{"formula": "ferroelectric Pca2_1 Hf0.5Zr0.5O2(001) film sandwiched between Mo(110) electrodes under short-circuit conditions", "case": "8 cation layers thick, ordered cation sublattice, bcc Mo matched to the film's in-plane cell, single-domain model with abrupt interfaces, polarization taken relative to cubic fluorite, Ru-substituted first electrode plane at the top interface, polarization pointing toward that interface", "xc": "RPBE on r2SCAN+rVV10 geometries", "remark": "not checked against measurements; an electrode reconstructed", "through-thickness electric field in the film (positive along P, negative against it) [MV/cm]": 4.8}